Simulation summary

an isolated Hf adatom at a close-packed step edge of Rh(100) was studied in transition-state theory on r²SCAN+rVV10 with PBEsol's prefactor (remark: this method missed its lab check on barriers; the program warned about an electronic state; the slab's magnetism may be an artefact; the prefactor is assumed, and may be tenfold off), where its per-path rate constant for interlayer exchange down the step at 25 °C equals 0.00043 s⁻¹, its per-path rate constant for interlayer exchange down the step at 100 °C equals 0.59 s⁻¹, its per-path rate constant for interlayer exchange down the step at 250 °C equals 2200 s⁻¹ and its per-path rate constant for interlayer exchange down the step at 400 °C equals 220000 s⁻¹.

a single Zr atom adsorbed at the B step edge (triangular microfacet) of Pd(111) was studied in transition-state theory on r²SCAN+rVV10 with PBEsol's prefactor (remark: this method missed its lab check on barriers; the adatom is metastable, as it's lower once it enters or rearranges the surface; the program warned about an electronic state; the slab's magnetism may be an artefact; the prefactor is assumed, and may be tenfold off; only a scale, as the barrier is under 3 kT), where its per-path rate constant for interlayer exchange down the step at 25 °C equals 1.7e+12 s⁻¹, its per-path rate constant for interlayer exchange down the step at 100 °C equals 1.9e+12 s⁻¹, its per-path rate constant for interlayer exchange down the step at 250 °C equals 2.1e+12 s⁻¹ and its per-path rate constant for interlayer exchange down the step at 400 °C equals 2.3e+12 s⁻¹.

a single Zr adatom at a close-packed step of Ta(110) was studied in transition-state theory on r²SCAN+rVV10 with PBEsol's prefactor (remark: this method missed its lab check on barriers; the slab's magnetism may be an artefact; the prefactor is assumed, and may be tenfold off), where its per-path rate constant for interlayer exchange down the step at 25 °C equals 570 s⁻¹, its per-path rate constant for interlayer exchange down the step at 100 °C equals 46000 s⁻¹, its per-path rate constant for interlayer exchange down the step at 250 °C equals 6.7e+06 s⁻¹ and its per-path rate constant for interlayer exchange down the step at 400 °C equals 1.1e+08 s⁻¹.

Within transition-state theory on RPBE with PBEsol's prefactor, a single Ru adatom at an A step (with a square microfacet), with Ge in every third site of its edge, of Ru(0001) (remark: the same calculation in r2SCAN+rVV10 missed its lab check on barriers; functionals disagree on its spin; the added element's arrangement is assumed; the prefactor is assumed, and may be tenfold off) is found to have a per-path rate constant for interlayer exchange down the step at 25 °C of 1300 s⁻¹, a per-path rate constant for interlayer exchange down the step at 100 °C of 99000 s⁻¹, a per-path rate constant for interlayer exchange down the step at 250 °C of 1.4e+07 s⁻¹ and a per-path rate constant for interlayer exchange down the step at 400 °C of 2.2e+08 s⁻¹.

Within transition-state theory on r²SCAN+rVV10 with RPBE's prefactor, a single Ir adatom at an A step (with a square microfacet) of fcc Co(111) (remark: this method missed its lab check on barriers; the prefactor is assumed, and may be tenfold off; only a scale, as the barrier is under 3 kT) is found to have a per-path rate constant for interlayer exchange down the step at 25 °C of 1e+11 s⁻¹, a per-path rate constant for interlayer exchange down the step at 100 °C of 1.8e+11 s⁻¹, a per-path rate constant for interlayer exchange down the step at 250 °C of 3.6e+11 s⁻¹ and a per-path rate constant for interlayer exchange down the step at 400 °C of 5.2e+11 s⁻¹.

Within transition-state theory on PBEsol with r²SCAN+rVV10's prefactor, an isolated Pd adatom at a close-packed step edge of Al(100) (remark: the same calculation in r2SCAN+rVV10 missed its lab check on barriers; the prefactor is assumed, and may be tenfold off) is found to have a per-path rate constant for interlayer exchange down the step at 25 °C of 1.1e+07 s⁻¹, a per-path rate constant for interlayer exchange down the step at 100 °C of 1.4e+08 s⁻¹, a per-path rate constant for interlayer exchange down the step at 250 °C of 2.5e+09 s⁻¹ and a per-path rate constant for interlayer exchange down the step at 400 °C of 1.2e+10 s⁻¹.

Within transition-state theory on PBEsol with r²SCAN+rVV10's prefactor, a single iron adatom at an A-type step, with its square microfacet, on Ag(111) (remark: the same calculation in r2SCAN+rVV10 missed its lab check on barriers; the prefactor is assumed, and may be tenfold off) is found to have a per-path rate constant for interlayer exchange down the step at 25 °C of 6e+08 s⁻¹, a per-path rate constant for interlayer exchange down the step at 100 °C of 3.1e+09 s⁻¹, a per-path rate constant for interlayer exchange down the step at 250 °C of 2e+10 s⁻¹ and a per-path rate constant for interlayer exchange down the step at 400 °C of 5.7e+10 s⁻¹.